Calculated properties

DFT (r2SCAN) run on ZrOsP (space group P-62m) finished: mass density = 11.27 g/cm3, formation energy ΔEcp relative to the most competing phases = 26 meV per atom, cohesive energy Ec = 6.74 eV atom⁻¹, D(EF) = 0.67 per eV per atom
DFT (r2SCAN) run on Fe5MnSi4 (space group No. 166), neutral Fe vacancy finished: change in total cell magnetization due to one vacancy = -1.21 μ_B
DFT-PBEsol run on Al7N12Zr18 (space group No. 51), neutral Al vacancy, Al-rich finished: defect formation energy = 1.7 eV
DFT (r2SCAN) run on KHf2V3O12 (space group R-3c) finished: formation energy = -3.0 eV atom⁻¹
r2SCAN+rVV10 run on O10RbY10 (space group No. 139) finished: shear modulus G = 23 GPa, E = 59 GPa
r2SCAN+rVV10 run on Sr2GeSe2S2 (space group Ama2) finished: flatness of the equilibrium crystal shape = 1.05, mean specific surface energy of the Wulff polyhedron = 0.61 J m⁻²
DFT (r2SCAN) run on yttrium metaborate (YB3O6) (space group No. 4) finished: shear modulus G = 91 GPa, E = 228 GPa
r2SCAN+rVV10 run on Na6Sc3Sb5Se15 (space group Cm), no spin finished: mass density = 4.75 g/cm3, cohesive energy Ec = 3.64 eV atom⁻¹
DFT (r2SCAN) run on ScPd (space group Pm-3m), (111) surface finished: γ_surf = 1.5 J m⁻²
r2SCANh run on CdCu2SeSnTe3 (space group No. 8) finished: calculated Eg^dir = 0.64 eV, mass density = 5.94 g/cm3, formation energy ΔEcp relative to the most competing phases = 11 meV per atom
DFT (r2SCAN) run on B12In2Ti7 (space group No. 166) finished: formation energy = -1.0 eV atom⁻¹
r2SCAN+rVV10 run on AlPoI (space group P21/c), (20-1) surface finished: γ_surf = 0.2 J m⁻²
an optimally tuned hybrid (PBE-based, with a spin-orbit correction) run on zinc blende cadmium selenide (space group No. 216) finished: calculated lowest direct band gap minus fundamental band gap from the optimally tuned hybrid = 0.00 eV
r2SCAN+rVV10 run on cesium tetrachloromercurate (Cs2HgCl4) (space group No. 62) finished: formation energy = -1.7 eV atom⁻¹
DFT (r2SCAN) run on Ge3Lu3Y2 (space group No. 193) finished: mass density = 8.01 g/cm3, formation energy ΔEcp relative to the most competing phases = 20 meV per atom, cohesive energy Ec = 4.98 eV atom⁻¹, D(EF) = 0.45 per eV per atom
DFT (r2SCAN) run on BNi3Pt7 (space group No. 38) finished: mass density = 17.44 g/cm3, formation energy ΔEcp relative to the most competing phases = 56 meV per atom, cohesive energy Ec = 5.56 eV atom⁻¹, D(EF) = 0.71 per eV per atom
DFT (r2SCAN) run on Zr4C3H2 (space group R-3m) finished: volume per atom = 12 Å³ per atom
r2SCAN+rVV10 run on CuMg2AlTe4 (space group I-4), (110) surface finished: γ_surf = 0.7 J m⁻²
r2SCAN+rVV10 run on HgSn3Se7 (space group R-3) finished: magnetic moment per atom = 0.0 Bohr magnetons per atom
DFT (r2SCAN) run on LaZrO2N (space group Pnma) finished: bulk modulus = 182 GPa
the study of a defect in HSE06 (with r2SCAN's lattice and size correction) run on zinc blende ZnTe, interstitial H atom finished: HSE06 donor ionization energy = 1.03 eV, defect acceptor ionization energy EA − EV calculated with HSE06 = 1.20 eV, HSE06 depth of the defect's deepest level from the nearer band edge = 1.03 eV, formation energy of interstitial H⁺ at the valence band maximum (HSE06, relative to H2 gas) = 1.18 eV
r2SCANh run on Al15As31Ga16Ge2 (space group No. 160) finished: calculated energy band gap = 0.4 eV
HSE06 with spin-orbit coupling run on LuO9Ta3 (space group No. 11) finished: HSE06+SOC band gap = 4.96 eV, valence-band-edge spin splitting calculated with HSE06 = 0.000 meV, HSE06 linear spin-splitting constant α_VBM = 0.00 eV Å, Rashba contribution to the spin texture at the valence band edge (HSE06) = 0.00 %, CB-edge spin splitting Δc from HSE06 = 0.000 meV, linear spin-splitting coefficient at the conduction band minimum (HSE06) = 0.00 eV Å
DFT (r2SCAN) run on AsBGe14Ni16 (space group No. 6), (10-1) face, ISPIN = 1 finished: γ_surf = 1.4 J m⁻²